Calculations on PtBr2F2 [Pmna] with rev-vdW-DF2 yield an enthalpy of formation of -0.8 eV per atom.

With r²SCAN+rVV10, we obtain for hexagonal CeThO<sub>4</sub> [P6<sub>3</sub>mc, no. 186] an enthalpy of formation of -4.0 eV per atom.

Calculations on hexagonal Hf<sub>2</sub>TlB<sub>3</sub> [P-6m2, no. 187] with r²SCAN yield an enthalpy of formation of -0.8 eV per atom.

With r²SCAN, we obtain for trigonal TlHg<sub>2</sub>Nb<sub>3</sub>O<sub>10</sub> [P3m1, no. 156] an enthalpy of formation of -2.1 eV per atom.

Calculations on monoclinic Pb<sub>7</sub>Al<sub>16</sub>CrSe<sub>16</sub>S<sub>16</sub> [P2, no. 3] with HSEsol yield an enthalpy of formation of -1.0 eV per atom.

Calculations on rhombohedral CuAlP<sub>2</sub>Se<sub>6</sub> [R3, no. 146] with vdW-DF3-opt2 yield an enthalpy of formation of -0.3 eV per atom.

With r²SCANh, we obtain for Ti4Sn14IrNbO40 [No. 2] an enthalpy of formation of -2.2 eV per atom.

With r²SCAN, we obtain for triclinic LiSiSe<sub>2</sub> [P-1, no. 2] an enthalpy of formation of -0.9 eV per atom.

Calculations on tetragonal Pd<sub>2</sub>PtSe<sub>3</sub> [P4<sub>2</sub>/mbc, no. 135] with r²SCAN yield an enthalpy of formation of -0.4 eV per atom.

With r²SCAN, we obtain for triclinic Na<sub>6</sub>MgCd<sub>8</sub>Al<sub>8</sub>P<sub>16</sub> [P1, no. 1] an enthalpy of formation of -0.5 eV per atom.

Calculations on rhombohedral GaSnI<sub>3</sub> [R-3, no. 148] with r²SCAN+rVV10 yield an enthalpy of formation of -0.4 eV per atom.

With r²SCAN, we obtain for BaSr2TiO5 [I4/mcm] (no spin) an enthalpy of formation of -3.2 eV per atom.

With r²SCAN, we obtain for Cu10Sb3 [P63/m] an enthalpy of formation of 0.1 eV per atom.

Calculations on orthorhombic Ti<sub>2</sub>V<sub>3</sub>CrB<sub>2</sub>C<sub>4</sub> [Amm2, no. 38] with r²SCAN yield an enthalpy of formation of -0.7 eV per atom.

With r²SCAN, we obtain for tetragonal BaFe<sub>8</sub>CoSi<sub>4</sub> [I4/mcm, no. 140] an enthalpy of formation of -0.2 eV per atom.

With r²SCAN, we obtain for monoclinic Ni<sub>2</sub>RuRe<sub>3</sub>O<sub>11</sub>F [Cm, no. 8] an enthalpy of formation of -1.5 eV per atom.

Calculations on rhombohedral Ti<sub>3</sub>W<sub>10</sub>C<sub>13</sub> [R-3m, no. 166] with r²SCAN yield an enthalpy of formation of -0.4 eV per atom.

With r²SCAN, we obtain for Ti8Ga2C4Sb3 [R3m] an enthalpy of formation of -0.7 eV per atom.

With HSE, we obtain for monoclinic Cu<sub>2</sub>GeS<sub>3</sub> [Cc, no. 9] an enthalpy of formation of -0.4 eV per atom. In experiments on Cu2GeS3 (Cc), the formation enthalpy is -213.7 kJ/mol (298 K, EMF).

Calculations on trigonal Li<sub>13</sub>Nb<sub>16</sub>O<sub>32</sub> [P-3m1, no. 164] with r²SCAN yield an enthalpy of formation of -2.6 eV per atom.

With r²SCAN, we obtain for rhombohedral CaPt<sub>4</sub>P<sub>6</sub> [R-3, no. 148] an enthalpy of formation of -0.9 eV per atom.

With r²SCAN+rVV10, we obtain for monoclinic Cs<sub>2</sub>Ge<sub>2</sub>SiO<sub>7</sub> [C2/c, no. 15] an enthalpy of formation of -2.2 eV per atom.

With r²SCAN+rVV10, we obtain for triclinic KWS<sub>3</sub> [P-1, no. 2] (non-spin-polarized) an enthalpy of formation of -1.0 eV per atom.

With r²SCAN, we obtain for tetragonal LiMoPd<sub>3</sub> [I4mm, no. 107] an enthalpy of formation of -0.2 eV per atom.

Calculations on triclinic Ag<sub>6</sub>HgAl<sub>6</sub>O<sub>13</sub> [P-1, no. 2] with r²SCAN yield an enthalpy of formation of -2.0 eV per atom.

Calculations on Al9O [P3m1] with r²SCAN+rVV10 yield an enthalpy of formation of -0.5 eV per atom.

Calculations on orthorhombic Y<sub>2</sub>Ge<sub>5</sub> [Pmmn, no. 59] with r²SCAN yield an enthalpy of formation of -0.6 eV per atom.

Calculations on orthorhombic Cs<sub>5</sub>Ba<sub>4</sub>Ta<sub>4</sub>O<sub>16</sub> [Cmmm, no. 65] with r²SCAN+rVV10 yield an enthalpy of formation of -2.9 eV per atom.

Calculations on B6N5 [C2/m] with r²SCAN yield an enthalpy of formation of -1.1 eV per atom.

Calculations on triclinic LiCa<sub>7</sub>Mg<sub>16</sub>F<sub>48</sub> [P1, no. 1] with r²SCAN0 yield an enthalpy of formation of -3.9 eV per atom.

Calculations on cubic Mg<sub>4</sub>HfRh<sub>6</sub>As<sub>6</sub> [Im-3m, no. 229] with r²SCAN yield an enthalpy of formation of -0.7 eV per atom.

Calculations on Sc17Zr18Mo [P312] with GGA-PBEsol yield an enthalpy of formation of 0.0 eV per atom.